DFT results

amorphous InGaZnO4, Ga atom (bonded to 4 O; 2.83 Å from the defect) at an O vacancy holding one H (charge +1; as H on metal; the missing O was bonded to 2 Ga and 1 Zn; nearest metals Ga at 1.8 Å, Zn at 2.0 Å, Ga at 2.8 Å, In at 2.9 Å and In at 3.4 Å)
functional: LAK on r2SCAN geometries
remark: such values missed their lab check; a learned potential made the glass; includes a lasting rearrangement of the glass; the sign means little, as η is near 1
⁷¹Ga quadrupole coupling C_Q (eQV_zz/h): 18.1 MHz